Computed values

WC run on WSiC2 (space group #160), (11-20) face, thickness t = 4.6 Å (remark: doubtful: it includes the strain energy of another functional's geometry) finished: surface energy = 2.27 J m⁻²
LDA run on rhombohedral antimony, (0001) face, thickness t = 14.7 Å (remark: doubtful: it includes the strain energy of another functional's geometry) finished: surface energy = 0.36 J m⁻²
PBE run on PbSi2Ge3 (space group #119), (100) face, thickness t = 8.2 Å finished: surface energy = 0.70 J m⁻²
PBEsol run on Sr2N (space group R-3m), (11-20) surface, 5.7 Å film finished: surface energy = 0.69 J m⁻²
MACE-MPA-0 (machine-learned potential) run on AgCu3O2 (space group R-3m), (0001) surface, 6.1 Å film finished: surface energy = 0.29 J m⁻²
PBE+D3 run on lanthanum lutetium oxide (space group #156), (11-20) face, thickness t = 7.5 Å finished: surface energy = 1.27 J m⁻²
PBEsol run on FeSnAs (space group #31), (100) face, thickness t = 6.0 Å (remark: doubtful) finished: surface energy = 1.27 J m⁻²
PBEsol run on InI (space group Cmcm), (010) surface, 12.5 Å film finished: surface energy = 0.14 J m⁻²